Simulation summary

BEEF-vdW predicts that Pb4SrSeS4 in Imm2 has a formation energy of -0.96 eV per atom.